Calculated properties

- ZrSn2S5Se (P3m1): DFT-LDA ΔH<sub>f</sub> -0.92 eV per atom
- hexagonal HIOSr (P6<sub>3</sub>mc): DFT-LDA (remark: doubtful: it includes the strain energy of another functional's geometry) ΔH<sub>f</sub> -2.15 eV per atom
- rhombohedral O<sub>3</sub>PbZr (R-3c): LAK (remark: doubtful: it includes the strain energy of another functional's geometry) ΔH<sub>f</sub> -2.84 eV per atom
- tetragonal Al<sub>2</sub>Ga<sub>2</sub>Y (I4/mmm): hybrid DFT (HSE06) ΔH<sub>f</sub> -0.30 eV per atom
- rhombohedral Ca<sub>2</sub>O<sub>6</sub>ScTa (R-3): DFT (r2SCAN) ΔH<sub>f</sub> -3.48 eV per atom
- Sc2Te3 (P21/m): vdW-DF ΔH<sub>f</sub> -1.30 eV per atom
- Ca2BiCl (R-3m): hybrid DFT (HSE06) ΔH<sub>f</sub> -1.47 eV per atom
- tetragonal Ag<sub>2</sub>BeS<sub>4</sub>Si (I-4): rSCAN (remark: doubtful: it includes the strain energy of another functional's geometry) ΔH<sub>f</sub> -0.67 eV per atom
- orthorhombic GeSe (Cmcm): r2SCAN+rVV10 ΔH<sub>f</sub> -0.21 eV per atom; vs experimental value: GeSe (Pnma): formation enthalpy -50.3 kJ/mol (298.15 K)
- orthorhombic Ge<sub>3</sub>SiSn<sub>2</sub> (Imm2): rev-vdW-DF2 (remark: doubtful: it includes the strain energy of another functional's geometry) ΔH<sub>f</sub> 0.11 eV per atom
- monoclinic Ga<sub>2</sub>Na<sub>2</sub>Se<sub>3</sub>Te (C2): AM05 ΔH<sub>f</sub> -0.77 eV per atom
- triclinic Mg<sub>3</sub>S<sub>2</sub>Te<sub>4</sub>Zn<sub>3</sub> (P1): PET-OMat-S+D3(BJ) (machine-learned potential) ΔH<sub>f</sub> -0.74 eV per atom
- Mn3WB8 (Fmmm): DFT (PBEsol) ΔH<sub>f</sub> -0.26 eV per atom
- Sr3SSe2 (Immm): LDA+SOC (remark: doubtful: it includes the strain energy of another functional's geometry) ΔH<sub>f</sub> -2.17 eV per atom
- cubic Cl<sub>6</sub>Cs<sub>2</sub>KRh (Fm-3m): revTPSS (remark: doubtful: it includes the strain energy of another functional's geometry) ΔH<sub>f</sub> -1.51 eV per atom
- hexagonal CuLaPb (P6<sub>3</sub>mc): DFT-LDA (remark: doubtful: it includes the strain energy of another functional's geometry) ΔH<sub>f</sub> -0.45 eV per atom
- monoclinic Ga<sub>2</sub>InMg<sub>2</sub>Ru (C2/m): r2SCAN+rVV10 ΔH<sub>f</sub> -0.21 eV per atom
- TiWSe2Te2 (P3m1): r2SCAN+rVV10 ΔH<sub>f</sub> -0.62 eV per atom
- tetragonal As<sub>4</sub>BeGe<sub>2</sub>Mg (I-4): DFT (r2SCAN) ΔH<sub>f</sub> -0.27 eV per atom
- rhombohedral GeSbSe<sub>3</sub> (R-3): DFT-LDA ΔH<sub>f</sub> -0.23 eV per atom
- ZrAl2Si (I4/mmm): MS2 (remark: doubtful: it includes the strain energy of another functional's geometry) ΔH<sub>f</sub> -0.44 eV per atom
- monoclinic Cl<sub>6</sub>CsV (C2/m): DFT (PBEsol) ΔH<sub>f</sub> -1.33 eV per atom
- orthorhombic PtRhRuV (Pmmm): DFT (r2SCAN) ΔH<sub>f</sub> -0.41 eV per atom
- tetragonal BaPt<sub>2</sub>Zn<sub>2</sub> (I4/mmm): DFT (r2SCAN) ΔH<sub>f</sub> -0.70 eV per atom
- tetragonal AlRu<sub>3</sub>TaZn (I4/mmm): DFT (r2SCAN) ΔH<sub>f</sub> -0.48 eV per atom
- orthorhombic Li<sub>2</sub>PRbS<sub>2</sub>Se<sub>2</sub> (Fmm2): r2SCAN+D4 ΔH<sub>f</sub> -1.06 eV per atom
- triclinic AlCdGaSSe<sub>2</sub>Te (P1): DFT (PBEsol) ΔH<sub>f</sub> -0.63 eV per atom
- monoclinic AlGa<sub>3</sub>S<sub>4</sub>Se<sub>4</sub>Sr<sub>2</sub> (Pm): rev-vdW-DF2 (remark: doubtful: it includes the strain energy of another functional's geometry) ΔH<sub>f</sub> -1.22 eV per atom
- orthorhombic GaSrZn (Imm2): DFT (PBEsol) ΔH<sub>f</sub> -0.38 eV per atom
- tetragonal O<sub>5</sub>SiSr<sub>3</sub> (I4/mcm): optB88-vdW (remark: doubtful: it includes the strain energy of another functional's geometry) ΔH<sub>f</sub> -3.27 eV per atom
- hexagonal Ag<sub>4</sub>Ga<sub>2</sub>ScZr (P-6m2): MACE-MPA-0 (machine-learned potential) ΔH<sub>f</sub> -0.20 eV per atom
- tetragonal CdGe<sub>2</sub>PdY (I-4m2): DFT (PBEsol) ΔH<sub>f</sub> -0.60 eV per atom